| Formula | Space group | System | Theory | Remark | Result | expt. |
|---|---|---|---|---|---|---|
| Sr2MgH6 | P-3m1, trigonal | -1% uniaxial strain along [11-20] | DFT-PBEsol | - | calculated band-gap energy 2.53 eV | - |
| CdHg3MgTe5 | R3m, rhombohedral | at 1.5 GPa | PBE0-1/3 | - | calculated band-gap energy 1.70 eV | - |
| Ba2SrCu3As3 | R32, rhombohedral | R32 order with 42% unlike pairs | HSE12s | doubtful: it includes the strain energy of another functional's geometry | energy relative to the R32 ordering with 67% unlike pairs -3.694 meV atom⁻¹ | - |
| K4NiPdS4 | C2/m | - | DFT-PBEsol | - | calculated E_g^dir 0.981 eV | - |
| MgLaIrGe2 | I-4m2 | +3.6% uniaxial strain along [001] | HSEsol | - | average volume per atom 19.4 A^3/atom | - |
| CsTlSe | P4/nmm, tetragonal | - | M08-HX | - | calculated band-gap energy 3.49 eV | - |
| Ba2SeH2 | I4/mmm, tetragonal | +1.6% uniaxial strain along [100] | DFT (r2SCAN) | - | calculated E_g^dir 2.456 eV | - |
| HfFeBC | P4/nmm, tetragonal | +1.5% biaxial strain in the (001) plane | DFT-PBEsol | not the ground state | density of electronic states g(E) within roughly 0.2 eV on either side of the Fermi level 0.357 states/eV per atom; spin polarization near the Fermi level -49.38 %; max. atomic spin moment m_s 1.366 μ_B; magnetocrystalline anisotropy energy (MAE, easy axis positive) 0.054 meV atom⁻¹; volumetric magnetocrystalline anisotropy K_mc (positive for easy axis, negative for easy plane) 0.822 MJ/m³; orbital moment of the most magnetic element 0.047 μ_B | - |
| C6H4S4 | P-1, triclinic | at 2 GPa | rVV10 | - | calculated E_g^dir 1.404 eV | - |
| Co5Ag3 | P3m1, trigonal | spins ferromagnetic | AM05 | - | net magnetization 1.04 μ_B/atom | - |
| Hf2SnSiO8 | Imm2, orthorhombic | - | DFT (r2SCAN) | - | density 7.835 g/cm3; average nearest-neighbor distance ⟨d_NN⟩ 1.906 Å; lattice constant a 6.542 Å; unit-cell edge length b 6.636 Å; lattice constant c 6.168 Å; avg. NN distance at the Hf site (6 neighbors) 2.068 Å | - |
| RhCo3 | P-6m2, hexagonal | - | DFT (LDA) | doubtful: it includes the strain energy of another functional's geometry | formation enthalpy 0.08 eV per atom | - |
| CrSBr | Pmmn | - | rev-vdW-DF2 | - | calculated band-gap energy 0.26 eV | band gap = 1.5 eV (approximate) |
| CaInI3 | R3m, rhombohedral | - | DFT (r2SCAN) | doubtful | CBM effective mass 0.61 m0 | - |
| Cs3RbOI2 | Immm, orthorhombic | - | AM05 | - | CBM effective mass 0.34 m0 | - |
| LaBi3Mo4N12 | C2 | - | hybrid DFT (HSE06) | - | calculated E_g^dir 1.894 eV | - |
| WMoAs2Br2 | P3m1 | -2% biaxial strain in the (0001) plane | DSH | - | calculated band-gap energy 0.93 eV | - |
| LaFCl2 | P63/mmc | -1.6% biaxial strain in the (0001) plane | vdW-DF-C09 | - | E(ε) − E(0) 6.741 meV atom⁻¹; average in-plane stress (tensile positive) -3.023 GPa | - |
| IrRh2Co2Cu3 | Fmmm | - | DFT-PBEsol | - | density of electronic states g(E) within roughly 0.2 eV on either side of the Fermi level 1.533 states/eV per atom; spin polarization near the Fermi level -47.53 %; max. atomic spin moment m_s 1.546 μ_B | - |
| MgLu3Rh3Cu2 | Amm2 | -0.8% biaxial strain in the (001) plane | PET-OMat-S (machine-learned potential) | - | E(ε) − E(0) 1.071 meV atom⁻¹; average in-plane stress (tensile positive) -1.195 GPa | - |
| CoNi3Si2 | P-6m2, hexagonal | - | DFT-PBEsol | - | formation enthalpy -0.56 eV per atom | - |
| Ti3Ag2Al | P4/mmm, tetragonal | - | DFT-PBEsol | - | average volume per atom 16.1 A^3/atom | - |
| Ag4SiCSe6 | Pm, monoclinic | - | hybrid DFT (HSE06) | - | calculated band-gap energy 0.49 eV | - |
| CsTmO2 | R-3m | on the lattice of RbTmO2 | OFR2 | - | density of electronic states g(E) within roughly 0.2 eV on either side of the Fermi level 1.665 states/eV per atom; mean Fermi velocity ⟨v_F⟩ 0.352 10⁵ m/s; spin polarization near the Fermi level -100 %; max. atomic spin moment m_s 1.798 μ_B | - |